At the r²SCAN ΔSCF level, a Ga atom (with a share of the trapped electrons; neighbours O at 1.90, 1.93 and 1.93 Å; nearest metal Ga at 2.66 Å; 1.64 Å from the defect) at an O vacancy (charge 0; the missing O was bonded to 3 Ga; nearest metals Ga at 1.5 Å, Ga at 1.6 Å, Ga at 2.4 Å, In at 3.4 Å and Ga at 3.4 Å) in indium gallium oxide (amorphous, 1 In per 1 Ga) (remark: not checked against measurements; a learned potential made the glass) shows a core-electron binding energy shift ΔCEBE of Ga 2p from the Ga mean in the defect-free film of -0.34 eV.
At the HSE06 ΔSCF on r²SCAN geometries level, a Ga atom (neighbours O at 1.87, 1.90, 1.93 and 2.06 Å; H at 1.75 Å; nearest metal In at 3.17 Å; 1.75 Å from the defect) at an O vacancy holding two H (charge +2; as one H on metal and a hydroxyl; the missing O was bonded to 1 In and 2 Ga; nearest metals Ga at 1.8 Å, Ga at 2.0 Å, In at 2.6 Å, In at 3.3 Å and In at 3.3 Å) in indium gallium oxide (amorphous, 2 In per 1 Ga) (remark: not checked against measurements; a learned potential made the glass; includes a lasting rearrangement of the glass; without the cell's charged background, about 0.2 eV higher per unit of positive charge) shows a core-electron binding energy shift ΔCEBE of Ga 2p from the Ga mean in the defect-free film of 0.01 eV.